CaC2-type SrC2, Y at the Sr position (Y_Sr), 1 in 8; WC (remark: doubtful: it includes the strain energy of another functional's geometry); substitutional energy: -0.40 eV